DFT results

r2SCAN+rVV10 gives FeTa2S6 (Cm) a slope of Eg versus pressure of -17.0 meV/GPa, a calculated ∂Eg/∂(ln V) of 0.63 eV, a calculated hydrostatic deformation potential of the lowest direct gap (dE/d ln V) of 0.17 eV and a B of 37.2 GPa.
r2SCAN+rVV10 gives monoclinic TaS3 (P2_1/m) a slope of Eg versus pressure of -24.0 meV/GPa, a calculated ∂Eg/∂(ln V) of 0.99 eV, a calculated hydrostatic deformation potential of the lowest direct gap (dE/d ln V) of 1.01 eV and a B of 41.3 GPa.
r2SCAN predicts that pyrochlore Lu2Ru2O7 has a slope of Eg versus pressure of -4.0 meV/GPa, a calculated ∂Eg/∂(ln V) of 0.86 eV, a calculated hydrostatic deformation potential of the lowest direct gap (dE/d ln V) of 0.86 eV, a volume dependence of the magnetic moment, ∂ln m/∂ln V of 0.35 and a B of 216 GPa.
r2SCAN gives Cs2MgH4 (Pnma) a slope of Eg versus pressure of 22.5 meV/GPa, a calculated ∂Eg/∂(ln V) of -0.28 eV, a calculated hydrostatic deformation potential of the lowest direct gap (dE/d ln V) of -0.41 eV and a B of 12.6 GPa.
r2SCAN+rVV10 gives trigonal Sr3Se2S (P-3m1) a slope of Eg versus pressure of -43.8 meV/GPa, a calculated ∂Eg/∂(ln V) of 2.15 eV, a calculated hydrostatic deformation potential of the lowest direct gap (dE/d ln V) of 1.86 eV and a B of 49.1 GPa.
r2SCAN+rVV10 predicts that triclinic C5H16CdCl2O9P2 (P-1) has a slope of Eg versus pressure of -18.7 meV/GPa, a calculated ∂Eg/∂(ln V) of 0.26 eV, a calculated hydrostatic deformation potential of the lowest direct gap (dE/d ln V) of 0.38 eV and a B of 13.7 GPa.
r2SCAN+rVV10 predicts that orthorhombic SiSeS (Cmmm) has a slope of Eg versus pressure of 7.2 meV/GPa, a calculated ∂Eg/∂(ln V) of -0.10 eV, a calculated hydrostatic deformation potential of the lowest direct gap (dE/d ln V) of -0.36 eV and a B of 14.0 GPa.
r2SCAN+rVV10 predicts that monoclinic LaAs2 (P2_1/c) has a slope of Eg versus pressure of -20.3 meV/GPa, a calculated ∂Eg/∂(ln V) of 1.38 eV, a calculated hydrostatic deformation potential of the lowest direct gap (dE/d ln V) of 0.86 eV and a B of 68.0 GPa.
r2SCAN predicts that Ba3Tm4O9 (R32) (remark: 4f levels left out) has a slope of Eg versus pressure of 28.0 meV/GPa, a calculated ∂Eg/∂(ln V) of -3.32 eV, a calculated hydrostatic deformation potential of the lowest direct gap (dE/d ln V) of -3.32 eV and a B of 119 GPa.
r2SCAN+U gives rhombohedral MgMnSc2O6 (R-3) a slope of Eg versus pressure of 35.9 meV/GPa, a calculated ∂Eg/∂(ln V) of -5.03 eV, a calculated hydrostatic deformation potential of the lowest direct gap (dE/d ln V) of -4.69 eV, a volume dependence of the magnetic moment, ∂ln m/∂ln V of 0.39 and a B of 140 GPa.
r2SCAN predicts that orthorhombic YCuOS (Pmmn) has a slope of Eg versus pressure of 36.2 meV/GPa, a calculated ∂Eg/∂(ln V) of -3.76 eV, a calculated hydrostatic deformation potential of the lowest direct gap (dE/d ln V) of -3.76 eV and a B of 104 GPa.
r2SCAN gives orthorhombic CaZr2TeO8 (Cmmm) a slope of Eg versus pressure of 43.8 meV/GPa, a calculated ∂Eg/∂(ln V) of -7.89 eV, a calculated hydrostatic deformation potential of the lowest direct gap (dE/d ln V) of -7.07 eV and a B of 180 GPa.
r2SCAN+rVV10 predicts that Sr4SbI5 (C2/m) has a slope of Eg versus pressure of -126 meV/GPa, a calculated ∂Eg/∂(ln V) of 2.18 eV, a calculated hydrostatic deformation potential of the lowest direct gap (dE/d ln V) of 2.09 eV and a B of 17.2 GPa.
r2SCAN+U predicts that triclinic SrCo(CO3)2 (P-1) has a slope of Eg versus pressure of -2.2 meV/GPa, a calculated ∂Eg/∂(ln V) of 0.19 eV, a calculated hydrostatic deformation potential of the lowest direct gap (dE/d ln V) of -0.10 eV, a volume dependence of the magnetic moment, ∂ln m/∂ln V of 0.01 and a B of 88.7 GPa.
r2SCAN predicts that orthorhombic K4Zn2SnGe (Amm2) has a slope of Eg versus pressure of -33.0 meV/GPa, a calculated ∂Eg/∂(ln V) of 0.56 eV, a calculated hydrostatic deformation potential of the lowest direct gap (dE/d ln V) of 0.71 eV and a B of 17.0 GPa.
As measured, SrTiO3 (perovskite, Pm-3m) has a bulk modulus of 174 GPa (isotropic aggregate). r2SCAN predicts that orthorhombic SrTiO3 (Imma) has a slope of Eg versus pressure of 17.1 meV/GPa, a calculated ∂Eg/∂(ln V) of -3.19 eV, a calculated hydrostatic deformation potential of the lowest direct gap (dE/d ln V) of -3.19 eV and a B of 187 GPa.